| formula | space group | method | bulk modulus B [GPa] |
|---|---|---|---|
| CoAsO₄ | #65 | r2SCAN meta-GGA | 260 |